DD-PBE0 on HSE06 geometries predicts that a pair made of substitutional gold and lithium at an interstitial site in diamond cubic Si (S = 3/2 center, net charge +1, symmetry ~C3v) (remark: the ground state is unsure) has a total spin population on the Au atoms of 0.42 electrons, a total spin population on the Li atoms of 0.07 electrons and a total spin population on the Si atoms of 2.51 electrons.